Calculations on MeOH adsorbed on α-cristobalite SiO2(101) with 4.9 single silanols per nm² (adsorbed without dissociation, 0.61/nm²) with RPA@PBEsol//r²SCAN+rVV10 (remark: the same calculation in CCSD(T)-corrected RPA+rSE missed its lab check) yield a binding energy to the surface (negative if bound) of -0.70 eV.